DD-r2SCAN predicts that a Ba–Ta defect pair (Ba_Hf–Ta_Hf) in monoclinic hafnium dioxide (μ_tot(q = +2) = 1 μB, μ_tot(q = +1) = 0 μB) (remark: such values missed their lab check) has an effective phonon energy (charge +2, along the +2/+1 configuration coordinate) of 25 meV, a relaxation energy (charge +1, from the geometry of charge +2) of 1.55 eV, a Huang Rhys factor (charge +1, from the geometry of charge +2) of 47, an effective phonon energy (charge +1, along the +2/+1 configuration coordinate) of 29 meV and an emission width at 0 K (electron capture at charge +2) of 0.58 eV.

HSE06 predicts that vanadium (V, which isn't a vacancy) on La's site in hexagonal La2O3 (P-3m1) (net spin 1 μB at charge +3 and 0 μB at charge +2) (remark: such values missed their lab check) has an effective phonon energy (charge +3, along the +3/+2 configuration coordinate) of 22 meV, a relaxation energy (charge +2, from the geometry of charge +3) of 1.17 eV, a Huang Rhys factor (charge +2, from the geometry of charge +3) of 40, an effective phonon energy (charge +2, along the +3/+2 configuration coordinate) of 24 meV and an emission width at 0 K (electron capture at charge +3) of 0.47 eV.